compound, symmetry, case, theory, remark, result
SrAgP, P-6m2, -, DFT-PBEsol, doubtful: two programs disagree under PBEsol, phonon-limited basal-plane resistivity at room temperature 92.61 micro-ohm cm
WPd4, I4/m, -, DFT-r2SCAN, -, phonon-limited basal-plane resistivity at room temperature 29.17 micro-ohm cm; phonon-limited resistivity along the c axis at room temperature 22.25 micro-ohm cm; electron-phonon coupling parameter 0.343; conduction-electron mean free path at room temperature 5.332 nm
RuAl4, P-6m2, on the lattice of AgAl4, DFT-r2SCAN, -, phonon-limited basal-plane resistivity at room temperature 10.15 micro-ohm cm; phonon-limited resistivity along the c axis at room temperature 7.901 micro-ohm cm; electron-phonon coupling parameter 0.486; conduction-electron mean free path at room temperature 10.71 nm
ZrPd6Sb, "P4/mmm, tetragonal", -, DFT-r2SCAN, -, phonon-limited basal-plane resistivity at room temperature 40.51 micro-ohm cm; phonon-limited resistivity along the c axis at room temperature 58.80 micro-ohm cm; electron-phonon coupling parameter 0.426; conduction-electron mean free path at room temperature 4.535 nm
MoRhAl, "I4mm, tetragonal", -, DFT-r2SCAN, -, phonon-limited basal-plane resistivity at room temperature 26.67 micro-ohm cm; phonon-limited resistivity along the c axis at room temperature 62.38 micro-ohm cm; electron-phonon coupling parameter 0.508; conduction-electron mean free path at room temperature 7.869 nm
LaMgPd2Zn, "I-4m2, tetragonal", same cell size and shape as SrMgPd2Zn, DFT-PBEsol, -, phonon-limited basal-plane resistivity at room temperature 17.15 micro-ohm cm; phonon-limited resistivity along the c axis at room temperature 23.57 micro-ohm cm; electron-phonon coupling parameter 0.388; conduction-electron mean free path at room temperature 7.290 nm
ZrHfN2, "R-3m, rhombohedral", -, DFT-PBEsol, -, phonon-limited basal-plane resistivity at room temperature 12.11 micro-ohm cm; phonon-limited resistivity along the c axis at room temperature 14.18 micro-ohm cm; electron-phonon coupling parameter 0.681; conduction-electron mean free path at room temperature 5.905 nm
TiMoRu3Ir3, P4mm, on the lattice of TiMoRu3Ni3, DFT-PBEsol, -, phonon-limited basal-plane resistivity at room temperature 9.348 micro-ohm cm; phonon-limited resistivity along the c axis at room temperature 15.77 micro-ohm cm; electron-phonon coupling parameter 0.434; conduction-electron mean free path at room temperature 8.341 nm
TiPt2Ni, "I-4m2, tetragonal", -, DFT-PBEsol, -, phonon-limited basal-plane resistivity at room temperature 29.30 micro-ohm cm; phonon-limited resistivity along the c axis at room temperature 16.75 micro-ohm cm; electron-phonon coupling parameter 0.225; conduction-electron mean free path at room temperature 7.517 nm
Nb4SnC2P, P-6m2, on the lattice of Nb4GaC2P, DFT-r2SCAN, -, phonon-limited basal-plane resistivity at room temperature 18.53 micro-ohm cm; phonon-limited resistivity along the c axis at room temperature 52.44 micro-ohm cm; electron-phonon coupling parameter 0.509; conduction-electron mean free path at room temperature 5.709 nm
Si3C, "P-4m2, tetragonal", +0.8% biaxial strain parallel to (001), DFT-PBEsol, doubtful, phonon-limited basal-plane resistivity at room temperature 47.27 micro-ohm cm; phonon-limited resistivity along the c axis at room temperature 82.95 micro-ohm cm; electron-phonon coupling parameter 0.185; conduction-electron mean free path at room temperature 13.09 nm
Y3Ir2Pd, "P4/mmm, tetragonal", -, DFT-r2SCAN, doubtful, phonon-limited basal-plane resistivity at room temperature 13.50 micro-ohm cm; electron-phonon coupling parameter 0.207
Hf4CN3, "P-3m1, trigonal", -, DFT-r2SCAN, -, phonon-limited basal-plane resistivity at room temperature 31.48 micro-ohm cm; phonon-limited resistivity along the c axis at room temperature 15.54 micro-ohm cm; electron-phonon coupling parameter 0.476; conduction-electron mean free path at room temperature 7.031 nm
MgY2Cu, "P4/mmm, tetragonal", -, DFT-PBEsol, doubtful, phonon-limited basal-plane resistivity at room temperature 44.26 micro-ohm cm
Ru2Ni, "P-3m1, trigonal", "+2.4% (0001) biaxial strain, out-of-plane dimension fixed", DFT-PBEsol, -, phonon-limited basal-plane resistivity at room temperature 17.14 micro-ohm cm; phonon-limited resistivity along the c axis at room temperature 27.88 micro-ohm cm; electron-phonon coupling parameter 0.811; conduction-electron mean free path at room temperature 2.750 nm
ZrPd2Zn, "P63/mmc, hexagonal", -, DFT-r2SCAN, -, phonon-limited basal-plane resistivity at room temperature 21.43 micro-ohm cm; phonon-limited resistivity along the c axis at room temperature 21.60 micro-ohm cm; electron-phonon coupling parameter 0.364; conduction-electron mean free path at room temperature 6.615 nm
Ti2CN, "P3m1, trigonal", -, DFT-r2SCAN, -, phonon-limited basal-plane resistivity at room temperature 19.84 micro-ohm cm; phonon-limited resistivity along the c axis at room temperature 26.43 micro-ohm cm; electron-phonon coupling parameter 0.537; conduction-electron mean free path at room temperature 5.909 nm
Mo2GaC, P63/mmc, on the lattice of Hf2GaC, DFT-PBEsol, -, phonon-limited basal-plane resistivity at room temperature 51.05 micro-ohm cm; phonon-limited resistivity along the c axis at room temperature 172.1 micro-ohm cm; electron-phonon coupling parameter 1.059; conduction-electron mean free path at room temperature 1.724 nm
VP, "P63/mmc, hexagonal", initially wurtzite, DFT-PBEsol, -, phonon-limited basal-plane resistivity at room temperature 76.06 micro-ohm cm; conduction-electron mean free path at room temperature 5.070 nm
MgCu, "P4/mmm, tetragonal", -, DFT-PBEsol, -, phonon-limited basal-plane resistivity at room temperature 4.135 micro-ohm cm; phonon-limited resistivity along the c axis at room temperature 4.104 micro-ohm cm; electron-phonon coupling parameter 0.263; conduction-electron mean free path at room temperature 21.32 nm
CuAuAgIn, "P42/mmc, tetragonal", same cell size and shape as PdAuAgIn, DFT-r2SCAN, -, phonon-limited basal-plane resistivity at room temperature 8.282 micro-ohm cm; phonon-limited resistivity along the c axis at room temperature 10.87 micro-ohm cm; electron-phonon coupling parameter 0.540; conduction-electron mean free path at room temperature 10.37 nm
TaNi2B2, "I4/mmm, tetragonal", same cell size and shape as HfNi2B2, DFT-PBEsol, -, phonon-limited basal-plane resistivity at room temperature 26.99 micro-ohm cm; phonon-limited resistivity along the c axis at room temperature 10.10 micro-ohm cm; electron-phonon coupling parameter 0.373; conduction-electron mean free path at room temperature 6.161 nm
SrAg2Zn, "R3m, rhombohedral", -, DFT-r2SCAN, -, phonon-limited basal-plane resistivity at room temperature 11.56 micro-ohm cm; phonon-limited resistivity along the c axis at room temperature 43.47 micro-ohm cm; electron-phonon coupling parameter 0.454; conduction-electron mean free path at room temperature 9.013 nm
HfTaMo2, "P4/mmm, tetragonal", -, DFT-r2SCAN, -, phonon-limited basal-plane resistivity at room temperature 15.61 micro-ohm cm; phonon-limited resistivity along the c axis at room temperature 16.69 micro-ohm cm; electron-phonon coupling parameter 0.863; conduction-electron mean free path at room temperature 4.066 nm